Simulation summary

PBE+D3(BJ) run on monoclinic Hf2ZrSe6 (C2/m) finished: a-axis length = 13.74 Å, cell parameter along the b axis = 3.729 Å, unit-cell edge length c = 8.858 Å, ρ_calc = 6.997 g/cm3, average distance from each atom to its closest neighbor = 2.670 Å, interaxial angle β in the conventional cell = 105.3 deg
r²SCAN run on tetragonal NbP (I41md), Hf-on-Nb substitution, 1 in 18 finished: a-axis length = 3.342 Å, unit-cell edge length c = 11.49 Å, ⟨d⟩ from the doped site to its 6 NNs = 2.582 Å, relative change in volume per atom = 0.705 %
DFT-LDA run on tetragonal Re2B (I4/mcm), Cr-on-Re substitution, 1 in 16 finished: a-axis length = 5.453 Å, unit-cell edge length c = 4.524 Å, ⟨d⟩ from the doped site to its 15 NNs = 2.642 Å, relative change in volume per atom = -1.207 %
GGA-PBEsol run on monoclinic Fe3NiB4 (Pm), C-on-B substitution (site 1 of 4), 25% C finished: a-axis length = 3.937 Å, cell parameter along the b axis = 2.841 Å, unit-cell edge length c = 5.436 Å, ⟨d⟩ from the doped site to its 2 NNs = 1.694 Å, relative change in volume per atom = -1.434 %
GGA-PBE run on Ta2O5, (010)-oriented slab, about 13 Å thick finished: a-axis length = 3.871 Å, cell parameter along the b axis = 3.891 Å, average distance from each atom to its closest neighbor = 1.943 Å, thickness excluding van der Waals radii = 11.11 Å
GGA-PBEsol run on tetragonal HfSnSi2O8 (I-4m2) finished: a-axis length = 6.541 Å, unit-cell edge length c = 6.014 Å, ρ_calc = 6.213 g/cm3, average distance from each atom to its closest neighbor = 1.713 Å, average distance between Si and its 4 nearest neighbours = 1.636 Å
PBE+D3(BJ) run on trigonal In4TeSe2S (P3m1) finished: a-axis length = 4.070 Å, unit-cell edge length c = 16.78 Å
GGA-PBEsol run on TaNbC2 (P4/mmm) finished: a-axis length = 3.148 Å, unit-cell edge length c = 4.434 Å, ρ_calc = 11.26 g/cm3, average distance from each atom to its closest neighbor = 2.217 Å, minimum interatomic distance = 2.217 Å
r²SCAN run on monoclinic InAlAsBi (Pm) finished: a-axis length = 6.239 Å, cell parameter along the b axis = 4.382 Å, unit-cell edge length c = 8.796 Å
GGA-PBE run on NiPt (R-3m) finished: a-axis length = 2.715 Å, unit-cell edge length c = 12.75 Å, ρ_calc = 15.53 g/cm3, average distance from each atom to its closest neighbor = 2.641 Å, minimum interatomic distance = 2.641 Å
PBE+D3(BJ) run on monoclinic In3Ga3Se4Te2 (Cm) finished: a-axis length = 16.67 Å, cell parameter along the b axis = 4.006 Å, unit-cell edge length c = 12.34 Å, ρ_calc = 5.438 g/cm3, average distance from each atom to its closest neighbor = 2.567 Å, interaxial angle β in the conventional cell = 123.5 deg
GGA-PBE run on tetragonal SiC (I-4m2), N-on-C substitution, under +1% of biaxial strain in the (001) plane, 1 in 16 finished: a-axis length = 3.133 Å, unit-cell edge length c = 4.319 Å, ⟨d⟩ from the doped site to its 4 NNs = 1.931 Å, relative change in volume per atom = -0.609 %